DFT results

one-shot HSE06 on r²SCAN+rVV10 orbitals and geometries run on a free-standing (-101) film of 8 cation layers cut from monoclinic (P21/c) HfO2, with 3 NH3 taken up on each face per 35 Å² cell (remark: not checked against measurements) finished: surface energy (mean of both faces, relative to the crystal and free NH3 at 0 K) = 0.3 J/m², energy relative to the bulk monoclinic (P21/c) phase and free NH3 at 0 K = 80.0 meV per cation